Simulation summary

[r2SCAN on HSE06 geometries] β-silicon nitride, Y_{Si}, charge +1, spin 1, about Cs symmetry, nucleus: N with 2 Si at 1.68 Å and 1 Y at 2.20 Å, 3.0 Å from the atom with the most spin: ¹⁴N nuclear quadrupole coupling constant = 1.56 MHz, integrated spin magnetization in the atom's Voronoi volume = 0.037 electrons